Calculated properties

formula; system; theory; remark; result
amorphous mixed oxide of indium, gallium and zinc in the atomic proportions 2:3:1; O atom (neighbours Ga at 1.83 Å (which has 4 O), Ga at 1.85 Å (4 O), In at 2.19 Å (6 O)), pristine structure from quench run 1; HSE06 ΔSCF on r²SCAN geometries; "not checked against measurements; a learned potential made the glass"; O 1s XPS binding energy shift vs. the mean over O atoms in the defect-free film 0.42 eV
amorphous In2O3; "O atom (neighbours In at 2.04 Å (which has 5 O), In at 2.24 Å (5 O), In at 2.26 Å (6 O), In at 2.29 Å (7 O); 2.7 Å from the defect) at an O vacancy (charge 0; the missing O was bonded to 4 In; nearest metals In at 1.6 Å, In at 1.8 Å, In at 2.4 Å, In at 2.5 Å and In at 3.7 Å)"; LAK ΔSCF on r²SCAN geometries; "not checked against measurements; a learned potential made the glass"; O 1s XPS binding energy shift vs. the mean over O atoms in the defect-free film 0.36 eV
amorphous mixed oxide of indium, gallium and zinc in the atomic proportions 1:4:1; "O atom (neighbours Ga at 1.83 Å (which has 5 O), Ga at 1.90 Å (3 O), Ga at 1.92 Å (5 O); 2.64 Å from the defect) at an O vacancy holding one H (charge -1; as H on metal; the missing O was bonded to 1 In and 2 Ga; nearest metals Ga at 1.4 Å, In at 1.9 Å, Ga at 2.1 Å, In at 3.4 Å and Ga at 3.5 Å)"; LAK ΔSCF on r²SCAN geometries; "not checked against measurements; a learned potential made the glass; metals trap two of the electrons, and in HSE06 such forms are almost never as stable as charge +1; without the cell's charged background, about 0.2 eV higher per unit of positive charge"; O 1s XPS binding energy shift vs. the mean over O atoms in the defect-free film -0.46 eV
SiO2 on Si0.75Ge0.25(001) pseudomorphic to Si; "O atom (bonded to 2 Si at 1.62 to 1.64 Å with an angle of 132°; 3.1 Å from the defect's centre; 2.9 Å into the amorphous SiO2 from the interface) at an O vacancy (charge 0; 0.2 Å into the Si0.75Ge0.25 from the interface) in a stack"; r²SCAN ΔSCF on HSE06 geometries; "atoms' shifts narrowly missed their lab check; one small model of the interface; the alloy is an ordered stand-in"; O 1s binding energy shift relative to the average inside the defect-free amorphous SiO2 -0.17 eV
amorphous InGaZnO4 (cooled at 270 K/ps); "hydroxyl's O at interstitial H (charge -1; with two electrons trapped on metals)"; HSE06 ΔSCF on r²SCAN geometries; "a learned potential made the glass; without the cell's charged background, about 0.2 eV higher per unit of positive charge; some sites may ionize in a larger cell; some sites aren't minima in HSE06; most sites include a lasting rearrangement of the glass; most sites are probably less stable than at charge +1"; "mean O 1s binding energy of 32 sites minus that of all O atoms in the defect-free film 1.15 eV; O 1s core-level binding energy shift relative to the O average in the defect-free film (minimum over 32 sites) -0.04 eV; ΔBE(O 1s) relative to the O mean in the defect-free film (max of 32 sites) 2.14 eV; O 1s core-level binding energy shift relative to the O average in the defect-free film, averaged over the 3 sites bonded to 2 Ga and 1 Zn 1.88 eV; avg. ΔBE(O 1s) (4 sites bonded to 2 In, vs. mean O BE of the defect-free film) 0.29 eV; O 1s core-level binding energy shift relative to the O average in the defect-free film, averaged over the 5 sites bonded to 2 In and 1 Zn 0.94 eV"
Al2O3/GaN(0001); "O atom (bonded to 3 Al at 1.74 to 1.87 Å; 3.6 Å from the defect's centre; 2.9 Å into the amorphous Al2O3 from the interface at the Ga face (0001) of GaN) at an O vacancy (charge +2; 2.7 Å into the amorphous Al2O3 from the interface at the Ga face (0001) of GaN) in a stack"; r²SCAN ΔSCF on HSE06 geometries; "atoms' shifts narrowly missed their lab check; one small model of the interface; the glass has partly ordered; includes a wider rearrangement of the stack; atoms move off their sites"; change in the same atom's O 1s binding energy on introducing the defect 1.18 eV
TiN(001)–amorphous Al2O3–TiN(001) junction; "O atom (bonded to 3 Al at 1.80 to 2.02 Å and 1 Ti at 2.10 Å; 2.0 Å into the amorphous Al2O3 from the electrode's outer plane) in a stack"; LAK ΔSCF on r²SCAN geometries; "atoms' shifts narrowly missed their lab check; one small model of the interface; the stack has a lower, rebuilt form; the shift's zero is unsure by a few tenths of an eV"; ΔBE(O 1s) vs. the mean in amorphous Al2O3 at 3–5.5 Å from the metal -0.94 eV
TiN(001)/m-HfO2(010)/TiN(001) stack with 3.7 extra O atoms per nm²; "O atom (bonded to 4 Hf at 2.09 to 2.50 Å; 4.6 Å into the monoclinic HfO2(010) from the electrode's outer plane) in a stack"; LAK ΔSCF on r²SCAN geometries; "atoms' shifts narrowly missed their lab check; one small model of the interface; the shift's zero is unsure by a few tenths of an eV"; O 1s core-level shift with respect to the mean binding energy 3–5.5 Å from the metal in m-HfO2(010) 0.05 eV
monoclinic HfO2; complex of an oxygen monovacancy and a hafnium monovacancy (VO–VHf), charge -2, on the O site with 3 Hf at 2.04 to 2.14 Å, atom: O with 2 Hf at 1.93 to 2.00 Å, 2.1 Å from the defect; PBEsol ΔSCF on r²SCAN geometries; such values missed their lab check; "oxygen 1s core-electron binding energy minus its value at the same site in the defect-free lattice -1.42 eV; O 1s core-level binding energy shift relative to the average over O sites in the perfect crystal -1.66 eV"
amorphous In-Zn oxide (In:Zn = 5:1); "O atom (neighbours In at 2.08 Å (which has 5 O), In at 2.21 Å (6 O), In at 2.28 Å (6 O), In at 2.61 Å (5 O); 3.07 Å from the defect) at an O vacancy holding one H (charge +1; as H on metal; the missing O was bonded to 3 In; nearest metals In at 2.1 Å, In at 2.3 Å, In at 2.5 Å, In at 3.1 Å and In at 3.2 Å)"; r²SCAN ΔSCF; "not checked against measurements; a learned potential made the glass; without the cell's charged background, about 0.2 eV higher per unit of positive charge"; O 1s XPS binding energy shift vs. the mean over O atoms in the defect-free film -0.21 eV
beta-Ga2O3; complex of interstitial oxygen and germanium incorporated on the gallium sublattice (O_{i}–Ge_{Ga}), charge -1, on the Ga site with 4 O at 1.84 to 1.87 Å, atom: O with 1 Ge at 1.81 Å, 2 Ga at 1.92 to 2.04 Å and 2 O at 2.30 to 2.33 Å, part of the defect; PBEsol ΔSCF on r²SCAN geometries; such values missed their lab check; O 1s core-level binding energy shift relative to the average over O sites in the perfect crystal -1.80 eV
alpha-Al2O3; complex of interstitial hydrogen and gallium incorporated on the aluminum sublattice (H_{i}–Ga_{Al}), charge +1, atom: O with 1 H at 1.00 Å, 3 Al at 1.91 to 2.17 Å and 1 Ga at 2.28 Å, 1.0 Å from the defect; PBEsol ΔSCF on r²SCAN geometries; such values missed their lab check; change in oxygen 1s binding energy from its perfect-crystal value 2.21 eV